First-principles data

## Mo(110) surface, t_film = 13.2 Å
PET-OMat-S (machine-learned potential) results
surface energy: 2.78 J/m²
experiment: Mo (bcc, Im-3m): mean surface energy = 2.2 J/m²

## Si-II(001) surface, t_film = 22.4 Å
SevenNet-0 (machine-learned potential) results
surface energy: 0.63 J/m²
experiment: Si (Fd-3m): surface energy = 1.24 J/m²